Calculated properties

## sapphire (Al2O3), pair made of a C-for-Al substitution and a La-for-Al substitution (C_Al–La_Al), spin-1/2 center with charge +2 and roughly C1 symmetry
HSE06 results
net spin on all the Al atoms: 0.00 electrons
net spin on all the C atoms: 0.00 electrons
net spin on all the La atoms: 0.04 electrons
net spin on all the O atoms: 0.95 electrons